{"formula": "yttrium cobalt platinum oxide Y2CoPtO6", "sg": "No. 14", "xc": "r²SCAN+U", "⟨μ_spin(Co)⟩ including induced moments [μB]": 3}
{"formula": "chromium nickel arsenide CrNi3As4", "sg": "No. 10", "xc": "DFT (r2SCAN)", "average Bader charge of Cr [e]": 0.95, "average Bader charge of Ni [e]": 0.14, "average Bader charge of As [e]": -0.34}
{"formula": "intermetallic La3NiSn3", "sg": "No. 12", "xc": "DFT (r2SCAN)", "average volume of lanthanum atoms by Bader partitioning [Å^3]": 25.7, "average volume of nickel atoms by Bader partitioning [Å^3]": 19.8, "average volume of tin atoms by Bader partitioning [Å^3]": 33.6}
{"formula": "intermetallic In2Sn5", "sg": "No. 71", "xc": "DFT (r2SCAN)", "reflectivity for light of wavelength 450 nm [%]": 85, "reflectivity for light of wavelength 550 nm [%]": 85, "reflectivity for light of wavelength 633 nm [%]": 84, "reflectivity for light of wavelength 650 nm [%]": 84}
{"formula": "Ca2Cu3Zn4", "sg": "Fmmm", "xc": "DFT (r2SCAN)", "plasma frequency [eV]": 5.23, "root-mean-square Fermi velocity [×10⁵ m/s]": 6.74, "figure of merit ρ_0λ [×10⁻¹⁶ Ω m²]": 12.9, "lowest plasma frequency ω_p [eV]": 5.06, "max. plasma freq. [eV]": 5.39, "best-axis ρλ [×10⁻¹⁶ Ω m²]": 12.5}
{"formula": "AgBi2S3Cl", "sg": "P21/m", "xc": "DFT (r2SCAN)", "electron effective mass m_n* (density of states) [m_0]": 0.36, "conduction-band effective DOS at 300 K [cm^-3]": 5.4e+18, "CB1–CB2 separation [eV]": 0.52, "effective mass of a hole (m*_h) [m_0]": 0.70, "density of states effective mass of holes [m_0]": 2.4, "valence band effective density of states N_v at 300 K [cm^-3]": 9.2e+19}
{"formula": "C9H7BrCuN3O2", "sg": "No. 2", "xc": "r²SCAN+rVV10 shifted to the HSE06 gap", "calculated E_onset − E_g [eV]": 0.03, "energy at which direct absorption first reaches 10 per micrometre [eV]": 4.47, "α_direct at λ = 589 nm [per μm]": 0.00, "ideal PCE at 0.5 μm absorber thickness (direct transitions only) [%]": 15.8}
{"formula": "K6OCl4", "sg": "No. 167", "xc": "r²SCAN+rVV10", "electric field gradient V_zz at K [×10²¹ V/m²]": -3.20, "η_Q(K)": 0.45, "modulus of the potassium nuclear quadrupole coupling e²Qq/h [MHz]": 4.67, "highest NQR transition frequency for K [MHz]": 2.41, "electric field gradient V_zz at O [×10²¹ V/m²]": -0.40, "η_Q(O)": 0.00}